{"formula": "Si", "sg": "Fd-3m", "case": "Cr on Si's site at the 90° Shockley partial, Burgers vector 1/6⟨112⟩, line along ⟨110⟩, glide plane (111), core structure: glide set, with the double-period reconstruction, one defect per 15.4 Å of line", "xc": "r2SCAN", "distance from Cr to its nearest atom (in the bulk, charge 0) [Å]": 2.41, "Löwdin charge of Cr (in the bulk, charge 0) [e]": 0.72, "Hirshfeld moment of Cr (in the bulk, charge 0) [μB]": 2.75, "relaxation volume (in the bulk, charge 0) [Å³]": 3.4}
{"formula": "Ta", "sg": "Im-3m", "case": "Cr on Ta's site at the 1/2⟨111⟩ edge dislocation, Burgers vector 1/2⟨111⟩, line along ⟨112⟩, glide plane (110), one defect per 8.0 Å of line", "xc": "PBEsol", "distance from Cr to its nearest atom (in the bulk) [Å]": 2.75, "Löwdin charge of Cr (in the bulk) [e]": 0.34}